Computed values

HSE06 predicts that the (10-10) surface of Ba2CrNbO6 (P63/mmc) (ending in half a plane of O over Ba3Nb2O2, from the bulk band edges) has a CBM depth below vacuum of 2.9 eV. HSE06 predicts that an ordered W₀.₂₅Mo₀.₇₅Se₂(0001) slab (P-6m2) (Se-terminated, with W beneath, from the bulk band edges) has a CBM depth below vacuum of 3.9 eV. HSE06 predicts that the (310) surface of BaAl2Se4 (P4/nbm) (ending in 0.5 Se (out of 2 Se) over half a plane of Ba, 0.5 Se (out of 2 Se), half a plane of Al, 1.5 Se (out of 2 Se), half a plane of Ba, 1.5 Se (out of 2 Se) and 2 Al, from the bulk band edges) has a CBM depth below vacuum of 1.7 eV. r2SCAN+U predicts that a La₃Mn₂Sb₃O₁₄(11-20) slab (R-3m) (terminated by half a layer of La₂Sb₂, with 2 O beneath, from the bulk band edges) has a CBM depth below vacuum of 2.1 eV.